| crystal | system | theory | remark | result |
|---|---|---|---|---|
| non-crystalline In-Zn oxide of metal composition In:Zn = 2:1 | In atom (with a share of the trapped electrons; neighbours O at 2.18, 2.21, 2.24 and 2.31 Å; nearest metal In at 2.81 Å; 2.14 Å from the defect) at an O vacancy holding one H (charge -1; as H on metal; the missing O was bonded to 3 In and 1 Zn; nearest metals In at 1.9 Å, In at 2.1 Å, In at 2.6 Å, Zn at 2.7 Å and In at 2.9 Å) | LAK on r2SCAN geometries | such values missed their lab check, which had only other elements; a learned potential made the glass; it may ionize in a larger cell; metals trap two of the electrons, and in HSE06 such forms are almost never as stable as charge +1; the sign means little, as η is near 1 | nuclear quadrupole interaction constant C_Q(¹¹⁵In) -122 MHz; η (EFG) 0.81 |
| non-crystalline In-Ga oxide of metal composition In:Ga = 2:1 | In atom (neighbours O at 2.08, 2.12, 2.17, 2.20, 2.21 and 2.62 Å; nearest metal Ga at 3.13 Å; 2.52 Å from the defect) at an O vacancy (charge +2; the missing O was bonded to 3 In and 1 Ga; nearest metals In at 2.4 Å, Ga at 2.5 Å, In at 2.5 Å, In at 2.6 Å and Ga at 3.3 Å) | r²SCAN | such values missed their lab check, which had only other elements; a learned potential made the glass; includes a lasting rearrangement of the glass | nuclear quadrupole interaction constant C_Q(¹¹⁵In) 284 MHz; η (EFG) 0.35 |
| amorphous oxide with a metal composition of In:Ga:Zn = 1:1:2 | In atom (bonded to 5 O; 2.69 Å from the defect) at interstitial H (charge +1; as a hydroxyl; nearest metals Ga at 2.5 Å, In at 2.6 Å, In at 2.7 Å, Ga at 2.9 Å and Zn at 3.0 Å) | HSE06 on r2SCAN geometries | such values missed their lab check, which had only other elements; a learned potential made the glass | nuclear quadrupole interaction constant C_Q(¹¹⁵In) -257 MHz |
| amorphous oxide with a metal composition of In:Ga:Zn = 10:1:1 | In atom (bonded to 6 O; 3.80 Å from the defect) at an O vacancy (charge +2; the missing O was bonded to 2 In and 1 Zn; nearest metals In at 2.4 Å, Zn at 2.5 Å, In at 2.6 Å, In at 3.3 Å and In at 3.6 Å) | r²SCAN | such values missed their lab check, which had only other elements; a learned potential made the glass; the structure isn't a minimum in HSE06; includes a lasting rearrangement of the glass | nuclear quadrupole interaction constant C_Q(¹¹⁵In) 129 MHz; η (EFG) 0.75 |